Compound	Symmetry	System	observed	Theory	Computed energy gap [eV]
GeBi2Te4	R-3m	-3.6% uniaxial strain parallel to [11-20]	unstrained GeBi2Te4 (R-3m): band gap 0.23 eV	rVV10	0.5
As4Se5	P21/m	on the lattice of As4S5	-	HSE06+D3	1.9
InBi	P4/nmm	+2% uniaxial strain along [110], other dimensions held	-	LDA	0.0
ordered In0.5Ga0.5S	P3m1	same cell size and shape as InGaSe2	-	HSE06+D3	1.5